Compound	Case	Method	Remark	Smallest-magnitude principal value of the ²⁷Al hyperfine tensor [MHz]	Principal ²⁷Al hyperfine coupling of second-largest magnitude [MHz]	²⁷Al principal hyperfine constant A_ii (largest in magnitude) [MHz]
sapphire (aluminium oxide)	substitutional carbon on the aluminum site neighboring a vacant aluminum site, charge 0, spin 1, about C1 symmetry, nucleus: Al with 6 O at 1.84 to 1.98 Å, 1.87 Å from the atom with the most spin	HSE06	the ground state is unsure; the isotropic part lacks core polarization	-12.0	-13.4	-14.0
aluminum nitride (AlN)	carbon interstitial, charge 0, spin 1, about Cs symmetry, nucleus: Al with 4 N at 1.87 to 1.90 Å, 4.59 Å from the atom with the most spin, mean of 2 alike	HSE06	the ground state is unsure; the isotropic part lacks core polarization	4.79	4.97	6.23